{"compound": "LuTiNO2", "space_group": "I212121", "method": "HSE", "calculated direct gap Eg,dir [eV]": 2.792}
{"compound": "TiWCu2Ge4", "space_group": "P4mm", "method": "r²SCAN", "mean density of states in a window of roughly ±0.2 eV centred on EF [states/eV per atom]": 0.290}